First-principles data

When the tungsten 4f core state in beta-tungsten monoboride (reference: tungsten, in space group 229) is calculated with DFT (r2SCAN), the core-electron binding energy (CEBE) measured from the Fermi level is 31.73 eV, the core-level shift (CLS) is 0.33 eV, the initial-state CLS is 0.49 eV and the final-state contribution to the core-level shift is -0.15 eV. We ran hybrid DFT (HSE06) on the palladium 3d5/2 core state in ScMgPdGa [F4̄3m, No. 216] and found that its core-electron binding energy (CEBE) measured from the Fermi level is 334.19 eV. We ran hybrid DFT (HSE06) on the lanthanum 3d5/2 core state in C15 LaRh₂ [Fd3̄m, No. 227] and found that its core-electron binding energy (CEBE) measured from the Fermi level is 826.58 eV. We ran DFT (r2SCAN) on the titanium 2p core state in Ti₃GeC₂ MAX phase (reference: titanium, in space group 194) and found that its core-electron binding energy (CEBE) measured from the Fermi level is 454.22 eV, its core-level shift (CLS) is 0.42 eV, its initial-state CLS is 0.12 eV and its final-state contribution to the core-level shift is 0.29 eV. We ran DFT (r2SCAN) on the indium 3d core state in In₅Ga₃ [Cmmm, No. 65] (reference: indium, in space group 139) and found that its core-electron binding energy (CEBE) measured from the Fermi level is 443.89 eV, its core-level shift (CLS) is -0.01 eV, its initial-state CLS is 0.00 eV and its final-state contribution to the core-level shift is -0.01 eV. We ran DFT (r2SCAN) on the Ta 4f core level of TaNiGe [Pnma] (reference: tantalum, in space group 229) and found that its core-electron binding energy (CEBE) measured from the Fermi level is 22.99 eV, its core-level shift (CLS) is 1.39 eV, its initial-state CLS is 1.42 eV and its final-state contribution to the core-level shift is -0.03 eV. When the titanium 2p core state in Ti₂S [Pnnm, No. 58] (reference: titanium, in space group 194) is calculated with DFT (r2SCAN), the core-electron binding energy (CEBE) measured from the Fermi level is 453.70 eV, the core-level shift (CLS) is -0.10 eV, the initial-state CLS is -0.11 eV and the final-state contribution to the core-level shift is 0.01 eV. We ran hybrid DFT (HSE06) on the scandium 2p3/2 core state in Sc₂RuIn [P4/mmm, No. 123] and found that its core-electron binding energy (CEBE) measured from the Fermi level is 398.53 eV. When the Ti 2p core level of C54 TiSi2 [Fddd] (reference: titanium, in space group 194) is calculated with DFT (r2SCAN), the core-electron binding energy (CEBE) measured from the Fermi level is 453.44 eV, the core-level shift (CLS) is -0.36 eV, the initial-state CLS is -0.60 eV and the final-state contribution to the core-level shift is 0.23 eV. When the niobium 3d core state in NbRu [P4/mmm, No. 123] (reference: niobium, in space group 229) is calculated with DFT (r2SCAN), the core-electron binding energy (CEBE) measured from the Fermi level is 203.60 eV, the core-level shift (CLS) is 1.30 eV, the initial-state CLS is 1.40 eV and the final-state contribution to the core-level shift is -0.10 eV. We ran DFT (r2SCAN) on the antimony 3d core state in Y₄C₂Sb [Cmcm, No. 63] (reference: antimony, in space group 166) and found that its core-electron binding energy (CEBE) measured from the Fermi level is 527.32 eV, its core-level shift (CLS) is -0.88 eV, its initial-state CLS is -1.18 eV and its final-state contribution to the core-level shift is 0.31 eV. When the titanium 2p core state in Ti₄Ge₃Si [P2₁/m, No. 11] (reference: titanium, in space group 194) is calculated with DFT (r2SCAN), the core-electron binding energy (CEBE) measured from the Fermi level is 454.09 eV, the core-level shift (CLS) is 0.29 eV, the initial-state CLS is 0.28 eV and the final-state contribution to the core-level shift is 0.02 eV. When the Pt 4f7/2 core level of Y2IrPtSi4 [Amm2] is calculated with hybrid DFT (HSE06), the core-electron binding energy (CEBE) measured from the Fermi level is 71.61 eV. When the cobalt 2p core state in Mn₂CoAl [F4̄3m, No. 216] (reference: CoTe2, in space group 164) is calculated with DFT (r2SCAN), the core-electron binding energy (CEBE) measured from the Fermi level is 778.47 eV, the core-level shift (CLS) is 0.41 eV, the initial-state CLS is 0.57 eV and the final-state contribution to the core-level shift is -0.16 eV. When the Ca 2p core level of C15 CaPd2 [Fd-3m] (reference: calcium, in space group 225) is calculated with DFT (r2SCAN), the core-electron binding energy (CEBE) measured from the Fermi level is 345.69 eV, the core-level shift (CLS) is -0.51 eV, the initial-state CLS is -1.10 eV and the final-state contribution to the core-level shift is 0.59 eV. We ran DFT (r2SCAN) on the germanium 3d core state in scandium digermanide (ScGe₂) [Cmcm, No. 63] (reference: germanium, in space group 227) and found that its core-electron binding energy (CEBE) measured from the Fermi level is 28.52 eV, its core-level shift (CLS) is -0.84 eV, its initial-state CLS is -0.47 eV and its final-state contribution to the core-level shift is -0.37 eV.